Computed values

r²SCAN+rVV10 gives CaY2Te4 in Imma (at 300 K) an intragrain lattice thermal conductivity along a for a grain size of 100 nm of 2.6 W m-1 K-1, a phonon thermal conductivity in the b direction inside one 100 nm grain of 1.8 W m-1 K-1 and an intragranular κ_lat along the c axis (grain size 100 nm) of 2.3 W m-1 K-1.
r²SCAN+rVV10 gives RbLiSe in P4/nmm, tetragonal (at 300 kelvin) an intragrain lattice thermal conductivity along a for a grain size of 100 nm of 2.2 W m-1 K-1, a phonon thermal conductivity in the b direction inside one 100 nm grain of 2.2 W m-1 K-1 and an intragranular κ_lat along the c axis (grain size 100 nm) of 1.0 W m-1 K-1.
r²SCAN+rVV10 gives GeSbS in Pnna, orthorhombic (at 600 kelvin) an intragrain lattice thermal conductivity along a for a grain size of 100 nm of 1.1 W m-1 K-1, a phonon thermal conductivity in the b direction inside one 100 nm grain of 1.1 W m-1 K-1 and an intragranular κ_lat along the c axis (grain size 100 nm) of 0.22 W m-1 K-1.
DFT (r2SCAN) gives γ-NaAlO₂ (at 300 kelvin) an intragrain lattice thermal conductivity along a for a grain size of 100 nm of 2.9 W m-1 K-1, a phonon thermal conductivity in the b direction inside one 100 nm grain of 2.9 W m-1 K-1 and an intragranular κ_lat along the c axis (grain size 100 nm) of 4.6 W m-1 K-1.
DFT (r2SCAN) predicts that Al₅P₃Se₃ in Pmm2, orthorhombic (at 600 kelvin) has an intragrain lattice thermal conductivity along a for a grain size of 100 nm of 7.9 W m-1 K-1, a phonon thermal conductivity in the b direction inside one 100 nm grain of 2.7 W m-1 K-1 and an intragranular κ_lat along the c axis (grain size 100 nm) of 3.5 W m-1 K-1.
DFT (r2SCAN) gives AgAlSiS₄ in I4̄, tetragonal (at 600 kelvin) an intragrain lattice thermal conductivity along a for a grain size of 100 nm of 0.94 W m-1 K-1, a phonon thermal conductivity in the b direction inside one 100 nm grain of 0.94 W m-1 K-1 and an intragranular κ_lat along the c axis (grain size 100 nm) of 1.0 W m-1 K-1.
r²SCAN+rVV10 predicts that Zn₂GeTe₄ in I4̄2m, tetragonal (at 300 kelvin) has an intragrain lattice thermal conductivity along a for a grain size of 100 nm of 2.1 W m-1 K-1, a phonon thermal conductivity in the b direction inside one 100 nm grain of 2.1 W m-1 K-1 and an intragranular κ_lat along the c axis (grain size 100 nm) of 3.1 W m-1 K-1.
DFT (r2SCAN) predicts that La2TeF4 in R-3m (at 600 K) has an intragrain lattice thermal conductivity along a for a grain size of 100 nm of 1.5 W m-1 K-1, a phonon thermal conductivity in the b direction inside one 100 nm grain of 1.5 W m-1 K-1 and an intragranular κ_lat along the c axis (grain size 100 nm) of 1.1 W m-1 K-1.